Calculated properties

r2SCAN+U+rVV10 predicts that rhombohedral rubidium potassium chromium iodide (Rb2KCrI6) in No. 148 has a formation enthalpy of -1.21 eV/atom.
r2SCAN+rVV10 gives monoclinic barium gold phosphide (Ba3Au4P2) in No. 12 a formation enthalpy of -0.92 eV/atom.
r2SCAN predicts that monoclinic YTa(PO4)2(SO4) in No. 9 has a formation enthalpy of -2.59 eV/atom.
r2SCAN gives orthorhombic Zr-Ni-Au compound Zr2NiAu in No. 38 a formation enthalpy of -0.46 eV/atom.
r2SCAN+rVV10 gives Rb2Pm2US6 in C2/m a formation enthalpy of -2.04 eV/atom.
r2SCAN predicts that monoclinic calcium copper silicide (Ca2CuSi2) in No. 12 has a formation enthalpy of -0.50 eV/atom.
r2SCAN predicts that triclinic rubidium cerium oxide (Rb4CeO4) in No. 2 has a formation enthalpy of -2.07 eV/atom.
r2SCAN+rVV10 predicts that triclinic C16H15FN4O in No. 2 has a formation enthalpy of -0.16 eV/atom.
r2SCAN+rVV10 gives tetragonal Si2H2S3 in No. 114 a formation enthalpy of -0.51 eV/atom.
r2SCAN predicts that orthorhombic Ni4Ge3Te in No. 25 has a formation enthalpy of -0.19 eV/atom.
r2SCAN predicts that monoclinic NaC2O2 in No. 14 has a formation enthalpy of -1.07 eV/atom.
r2SCAN predicts that Sc5Pd4Cu in P4/mmm has a formation enthalpy of -0.78 eV/atom.